Calculated properties

Q: What does r²SCAN+rVV10 with HSE06 band edges give for I-42d CuGaS2(110) on P-3m1 CaMg2As2(0001)?
A: The barrier height for holes going from CuGaS₂ to CaMg₂As₂ is -0.229 eV and the barrier height for electrons going from CaMg₂As₂ to CuGaS₂ is 0.112 eV.

Task: estimate the r²SCAN+rVV10 with HSE06 band edges result for the cubic HfO₂(111)/Ba₄Ta₂O₉(0001) interface.
Answer: barrier height for holes going from HfO₂ to Ba₄Ta₂O₉ -3.67 eV and barrier height for electrons going from Ba₄Ta₂O₉ to HfO₂ -3.84 eV

Q: What does r²SCAN+rVV10 with HSE06 band edges give for P3121 BeF2(10-11) on Fd-3m Si(110)?
A: The barrier height for holes going from BeF₂ to Si is -6.80 eV and the barrier height for electrons going from Si to BeF₂ is 3.15 eV.

Task: estimate the r²SCAN+rVV10 with HSE06 band edges result for the AgSbF₆(110)/Si(100) interface, fit 2.
Answer: barrier height for holes going from AgSbF₆ to Si -1.96 eV and barrier height for electrons going from Si to AgSbF₆ 0.263 eV

Q: What does r²SCAN+rVV10 with HSE06 band edges give for P21/m Bi2In4S9(001) on P-43m Cu3VSe4(110)?
A: The barrier height for holes going from Bi₂In₄S₉ to Cu₃VSe₄ is -1.16 eV and the barrier height for electrons going from Cu₃VSe₄ to Bi₂In₄S₉ is -0.549 eV.

Q: What does r²SCAN+rVV10 with HSE06 band edges give for Pbcn CaNb2O6(010) on P42/nmc ZrO2(001)?
A: The barrier height for holes going from CaNb₂O₆ to ZrO₂ is -0.0699 eV and the barrier height for electrons going from ZrO₂ to CaNb₂O₆ is -0.477 eV.

Q: What does r²SCAN+rVV10 with HSE06 band edges give for the MgI₂(011̄1)/tetragonal BaTiO₃(100) interface, fit 3?
A: The barrier height for holes going from MgI₂ to BaTiO₃ is 1.97 eV and the barrier height for electrons going from BaTiO₃ to MgI₂ is 2.82 eV.

Q: What does r²SCAN+rVV10 with HSE06 band edges give for the AgCuS(010)/CuInSe₂(110) interface?
A: The barrier height for holes going from AgCuS to CuInSe₂ is 0.103 eV and the barrier height for electrons going from CuInSe₂ to AgCuS is 0.490 eV.

Task: estimate the r²SCAN+rVV10 with HSE06 band edges result for P42/mnm TiO2(100) on P63/mmc MoTe2(0001).
Answer: barrier height for holes going from TiO₂ to MoTe₂ -2.69 eV and barrier height for electrons going from MoTe₂ to TiO₂ -0.525 eV

Q: What does r²SCAN+rVV10 with HSE06 band edges give for the CdCN₂(112̄0)/hexagonal MoTe₂(0001) interface?
A: The barrier height for holes going from CdCN₂ to MoTe₂ is -0.171 eV and the barrier height for electrons going from MoTe₂ to CdCN₂ is 2.22 eV.

Q: What does r²SCAN+rVV10 with HSE06 band edges give for F-43m InP(110) on P63/mmc K3Bi(10-10), fit 2?
A: The barrier height for holes going from InP to K₃Bi is -1.32 eV and the barrier height for electrons going from K₃Bi to InP is -0.105 eV.

Task: estimate the r²SCAN+rVV10 with HSE06 band edges result for the CaZrO₃(010)/Ca₃WO₆(001) interface.
Answer: barrier height for holes going from CaZrO₃ to Ca₃WO₆ 0.133 eV and barrier height for electrons going from Ca₃WO₆ to CaZrO₃ 1.15 eV